r²SCAN gives sodium antimony hexafluoride (space group Fm-3m) (remark: has imaginary modes) a most imaginary phonon frequency of -31 cm-1, a highest phonon frequency of 698 cm-1 and a highest longitudinal phonon frequency at gamma of 698 cm-1.

r²SCAN predicts that Cu₃Ti₂ (space group P4/nmm) (remark: has imaginary modes) has a most imaginary phonon frequency of -36 cm-1 and a highest phonon frequency of 322 cm-1.

r²SCAN gives KY(BH4)4 (space group Cmcm) (remark: has imaginary modes) a most imaginary phonon frequency of -110 cm-1, a highest phonon frequency of 2588 cm-1 and a highest longitudinal phonon frequency at gamma of 2588 cm-1.

r²SCAN gives caesium hydrogen sulphate (space group P2₁/m) (remark: has imaginary modes) a most imaginary phonon frequency of -879 cm-1, a highest phonon frequency of 1582 cm-1 and a highest longitudinal phonon frequency at gamma of 1582 cm-1.